{"compound": "non-crystalline In-Zn oxide of metal composition In:Zn = 1:1", "system": "O atom (bonded to 2 In and 2 Zn; 3.79 Å from the defect) at an O vacancy with one H 3.4 Å away (charge -1; as H on metal; the missing O was bonded to 3 In and 1 Zn; the metals nearest to the vacant site are Zn at 1.6 Å, In at 1.9 Å, In at 1.9 Å, In at 2.8 Å and In at 3.4 Å)", "method": "HSE06 on r2SCAN geometries", "remark": "such values missed their lab check; a learned potential made the glass; it may ionize in a larger cell; metals trap two of the electrons, and in HSE06 such forms are almost never as stable as charge +1", "electric quadrupole coupling constant C_Q of the O-17 nucleus [MHz]": 4.93}